Computed values

GGA-PBEsol gives TaNb3C4 in Pm-3m (remark: without LO-TO splitting) a maximum zone-center phonon frequency (no LO-TO splitting) of 602 cm^-1.
r²SCAN gives Zr₅Ta in P6̄2m, No. 189 (remark: without LO-TO splitting) a maximum zone-center phonon frequency (no LO-TO splitting) of 204 cm^-1.
HSE gives Cu₃Sn in P6₃/mmc, No. 194 (-1% biaxial strain in the (0001) plane) (remark: without LO-TO splitting) a maximum zone-center phonon frequency (no LO-TO splitting) of 203 cm^-1.
PET-OMat-S (machine-learned potential) predicts that FePt2Ni in P4/mmm (+1% biaxial strain in the (001) plane, other dimensions held) (remark: without LO-TO splitting) has a maximum zone-center phonon frequency (no LO-TO splitting) of 210 cm^-1.
PET-MAD-S 1.6 (machine-learned potential) predicts that Ag₅Cu in Pmmm, No. 47 (remark: without LO-TO splitting) has a maximum zone-center phonon frequency (no LO-TO splitting) of 166 cm^-1.
GGA-PBEsol gives W₂TaMo₃ in Cmm2, No. 35 (remark: without LO-TO splitting) a maximum zone-center phonon frequency (no LO-TO splitting) of 252 cm^-1.
GGA-PBEsol predicts that TaNbW₂C₃ in R3m, No. 160 (remark: without LO-TO splitting) has a maximum zone-center phonon frequency (no LO-TO splitting) of 703 cm^-1.
r²SCAN gives Hg2Ge2P3As in C2 (remark: without LO-TO splitting) a maximum zone-center phonon frequency (no LO-TO splitting) of 371 cm^-1.
r2SCAN+rVV10 predicts that HgCN₂ in P2₁/c, No. 14 (remark: without LO-TO splitting) has a maximum zone-center phonon frequency (no LO-TO splitting) of 2102 cm^-1.
r²SCAN gives half-Heusler LuPdBi (remark: without LO-TO splitting) a maximum zone-center phonon frequency (no LO-TO splitting) of 144 cm^-1.
GGA-PBEsol gives Sc₂GaN₃ in Cmcm, No. 63 (remark: without LO-TO splitting) a maximum zone-center phonon frequency (no LO-TO splitting) of 616 cm^-1.
r²SCAN gives LaAg₂HgSi in I4mm, No. 107 (remark: without LO-TO splitting) a maximum zone-center phonon frequency (no LO-TO splitting) of 280 cm^-1.